- copper(I) perrhenate [C2/c]: DFT-r2SCAN net moment 0.00 μB per atom
- Na$_{2}$MoSiF$_{6}$ [Fm$\bar{3}$m]: DFT-HSE06 net moment 0.00 μB per atom
- orthorhombic Te6 Th2 U1 [#71]: DFT-PBE net moment 0.00 μB per atom
- La$_{3}$NF$_{6}$ [Imm2]: DFT-r2SCAN net moment 0.00 μB per atom
- LuFe$_{2}$HfO$_{6}$ [Pc]: r2SCAN+U net moment 0.00 μB per atom
- WIr [P4/mmm]: DFT-r2SCAN net moment 0.00 μB per atom
- Hf3Zr2Ir13Pd2 [P4/mmm]: DFT-r2SCAN net moment 0.00 μB per atom
- VPdGa [F$\bar{4}$3m]: DFT-r2SCAN net moment 0.00 μB per atom
- Ba2CrRuO6 [R3m]: DFT-r2SCAN net moment 0.00 μB per atom
- HfPt$_{2}$B [P6$_{2}$22]: DFT-r2SCAN net moment 0.00 μB per atom
- Ag$_{2}$BaGeS$_{4}$ [I$\bar{4}$2m]: DFT-r2SCAN net moment 0.00 μB per atom
- LiNiSi$_{2}$ [Fm$\bar{3}$m]: DFT-PBE net moment 0.00 μB per atom